Computed values

## TiP₂O₇ (space group Pa3̄)
DFT (r2SCAN) results
magnetization M: 0.00 Bohr magnetons per atom

## CoInO₃ (space group P2₁/m)
r2SCAN+U results
magnetization M: 0.00 Bohr magnetons per atom

## CsAu3S2 (space group P-3m1)
r2SCAN+rVV10 results
magnetization M: 0.00 Bohr magnetons per atom

## Ca₄Y₆Pt₇Si₃ (space group Amm2)
r2SCAN+rVV10 results
magnetization M: 0.00 Bohr magnetons per atom